Computed values

ScAl₃C₃ (0001) on top of LaYO₃ (110) | r²SCAN+rVV10 with HSE06 band edges | valence offset (film less substrate): 3.95 eV | conduction offset (film less substrate): -1.68 eV
Fm-3m CaO(100) on R3m GeTe(11-20), fit 2 | r²SCAN+rVV10 | work of separation: 0.515 J/m² | shortest distance across: 1.84 Å | interface dipole: -1.47 eV
LaCuOS (001)/cubic CdSe (100) stack | r²SCAN+rVV10 | work of separation: 0.971 J/m² | shortest distance across: 2.43 Å | interface dipole: -0.262 eV
Au (111)/Al₄CO₄ (110) stack | r²SCAN+rVV10 (remark: this method failed a lab check: work of separation) | work of separation: 0.732 J/m²
PbF₂ (110) on top of ZnWO₄ (110) | r²SCAN+rVV10 with HSE06 band edges | valence offset (film less substrate): -0.00266 eV | conduction offset (film less substrate): 1.08 eV
monolayer HfS2 on Ta2Se | r²SCAN+rVV10 | unrelaxed work of separation: 0.365 J/m² | spacing: 3.19 Å | work function of the contact: 3.78 eV | change of vacuum level on adding the sheet: 1.31 eV
P63/mmc Hf(10-10) on Pnma NiSi(011) | r²SCAN+rVV10 | work of separation: 5.34 J/m² | shortest distance across: 2.66 Å | contact potential: -0.751 eV
ThRh₃ (110)/Cu (110) stack, fit 3 | r²SCAN+rVV10 | work of separation: 3.64 J/m² | shortest distance across: 2.39 Å | contact potential: -0.260 eV
Pm-3m NiAl(110) on Fm-3m LaSb(100) | r²SCAN+rVV10 | work of separation: 1.56 J/m² | shortest distance across: 2.64 Å | contact potential: 1.00 eV
PrB₆ (111)/NaO (0001) stack | r²SCAN+rVV10 | shortest distance across: 1.49 Å | interface dipole: 1.93 eV
Ta₂Se–single-layer ZrNCl interface | r²SCAN+rVV10 | unrelaxed work of separation: 0.311 J/m² | spacing: 3.26 Å | work function of the contact: 3.76 eV | change of vacuum level on adding the sheet: 0.983 eV
R-3m KSmS2(0001) on R-3c Al2O3(0001) | r²SCAN+rVV10 with HSE06 band edges (remark: 4f levels left out) | valence offset (film less substrate): 2.66 eV | conduction offset (film less substrate): -2.44 eV
Cs₂S (100)/Sc₄C₃ (100) stack | r²SCAN+rVV10 | shortest distance across: 2.51 Å
MgF₂ (101)/CuInSe₂ (101) stack, fit 2 | r²SCAN+rVV10 | work of separation: 0.407 J/m² | shortest distance across: 2.06 Å | interface dipole: -0.645 eV
Ba₃SiO₅ (112) contacted by ZrPtGe (101) | r²SCAN+rVV10 with HSE06 band edges (remark: this method failed a lab check: a barrier's change between two metals on one substrate) | electron barrier: 2.17 eV | hole barrier: 2.77 eV
Dy₂O₃ (110) contacted by Co₂Si (101) | r²SCAN+rVV10 with HSE06 band edges (remark: this method failed a lab check: a barrier's change between two metals on one substrate; 4f levels left out) | electron barrier: 1.93 eV | hole barrier: 3.56 eV